amorphous mixed oxide of indium, gallium and zinc in the atomic proportions 10:1:1, O atom (bonded to 3 In and 1 Zn; to 3 In without the defect; 3.63 Å from the defect) at interstitial H (charge -1; as a hydroxyl; nearest metals In at 2.5 Å, In at 2.7 Å, In at 2.8 Å, Ga at 2.8 Å and Ga at 2.9 Å) by HSE06 on r2SCAN geometries (remark: such values missed their lab check; a learned potential made the glass; it may ionize in a larger cell; metals trap two of the electrons, and in HSE06 such forms are almost never as stable as charge +1) => quadrupole coupling C_Q of ¹⁷O 4.02 MHz